At the r²SCAN level, the (010) facet of SnSi₂N₄ in P2₁/m (4.6 Å thick layer) shows a surface energy per unit area of 2.37 J/m².

According to rev-vdW-DF2, MoWO₄Br₄ in Pm has an average layer-to-layer distance of 8.469 Å.

According to PBEsol+D3, the (100) facet of ordered Cd₀.₅Hg₀.₅Te in Pmn2₁ (4.6 Å thick layer) has a calculated min. direct gap of 2.305 eV.

According to r²SCAN, a substitutional iron impurity at the tungsten site in a sheet of WVS₂Se₂ (25% Fe doping) (remark: doubtful) has a workfunction of 5.81 eV.

At the PET-OMat-S (machine-learned potential) level, MgCu2-type Pt₂Sr shows a ΔHf of -0.87 eV per atom.

According to PBE0@PBE, the (010) surface of SnSiO4 in Cmmm (9.6 Å film) has a calculated bandgap of 4.03 eV.

At the PBEsol level, the (110) facet of pyrite-type NiS₂ (5.9 Å thick layer) shows a workfunction of 5.13 eV.

According to PBEsol, the (112̄0) facet of Al₄NiRu in R3̄m (6.1 Å thick layer) has a workfunction of 4.43 eV.

At the PBE level, Pd₂LaSb₂ in P4/nmm shows a ΔHf of -0.88 eV per atom.

According to PBEsol, the (001) surface of MnP-type NiSi in Pnma (8.3 Å film) has an average nearest-neighbour interatomic distance of 2.256 Å, a geometric slab thickness excluding atomic radii of 6.907 Å and a minimum distance between any two atoms of 2.223 Å.

According to MS2, N substituting for O (4-fold site) in LiMnVO4 in Cmcm (12.5% N) (remark: not the ground state) has a net spin magnetization integrated over the cell of 8.995 μ_B and a maximum site-projected spin moment of 3.996 μ_B.

At the PBE level, the (101̄0) facet of omega-phase Ti (18.5 Å thick layer) shows a density of states within about 0.2 eV of the Fermi energy of 1.147 states/eV per atom.

According to LAK, a substitutional iodine impurity at the selenium site (site 2 of 3) in a sheet of Mo₂W₂S₅Se₃ (11.1% I doping) has a net spin magnetization integrated over the cell of 1 μ_B and a maximum site-projected spin moment of 0.776 μ_B.

At the PBEsol level, a substitutional cobalt impurity at the nickel site (site 1 of 2) in Al₆Ni₄HfBa in P6/mmm (1-in-12 replacement) shows an a-axis length of 5.266 Å, a cell parameter along the c axis of 7.933 Å, a mean dopant-site bond length (CN = 6) of 2.530 Å and a volume change per atom of -0.169 %.

At the PBE level, the (010) surface of WSiGe in Cmmm (8.0 Å film) shows a workfunction of 4.43 eV.

At the PBE level, the (100) facet of ordered Si₀.₅Ge₀.₅O₂ in P2₁ (4.4 Å thick layer) shows a surface energy per unit area of 0.42 J/m².